Simulation summary

Calculations on Rb2AgTaS4 in Fddd with r²SCAN yield an energy of formation of -1.23 eV per atom.

With r²SCAN0, we obtain for Hf7TiO16 in P1 (no spin) an energy of formation of -3.80 eV per atom.

Calculations on orthorhombic gallium aluminum nitride Ga2AlN3 in Cmc2_1, No. 36 with r²SCAN yield an energy of formation of -0.98 eV per atom.

Calculations on CuGeAsS in R3m with HSE06+D3 yield an energy of formation of -0.26 eV per atom.

Calculations on triclinic magnesium tungsten molybdenum oxide Mg2WMoO6 in P1, No. 1 with r²SCAN+U yield an energy of formation of -2.44 eV per atom.

Calculations on monoclinic Re-Fe-Al compound Re2Fe3Al4 in C2/m, No. 12 with r²SCAN yield an energy of formation of -0.17 eV per atom.

With r²SCAN, we obtain for tetragonal lanthanum palladium antimonide LaPd4Sb2 in P4_2/mnm, No. 136 an energy of formation of -0.78 eV per atom.

With r²SCAN+rVV10, we obtain for orthorhombic La-Cu compound LaCu in Pnma, No. 62 an energy of formation of -0.15 eV per atom.

With r²SCAN, we obtain for monoclinic copper hafnium selenide Cu2HfSe3 in C2/m, No. 12 an energy of formation of -0.86 eV per atom.

Calculations on Gd7Ir2Te2 in Imm2 with r²SCAN+rVV10 yield an energy of formation of -0.97 eV per atom.

With r²SCAN+rVV10, we obtain for Lu2CoGa3 in P-3m1 an energy of formation of -0.60 eV per atom.

Calculations on cubic Mg-Hf-Ir compound MgHfIr2 in Fm-3m, No. 225 with r²SCAN yield an energy of formation of -0.91 eV per atom.

Calculations on cubic hafnium gallium arsenide HfGa26As27 in F-43m, No. 216 with r²SCAN yield an energy of formation of -0.43 eV per atom.

Calculations on ZrIrZn in Cmcm with GGA-PBEsol yield an energy of formation of -0.72 eV per atom.

With r²SCAN, we obtain for V12RhGe3 in Pmmm an energy of formation of -0.37 eV per atom.

With HSE, we obtain for tetragonal ordered AlSb0.5P0.5 in I-42d, No. 122 an energy of formation of -0.47 eV per atom.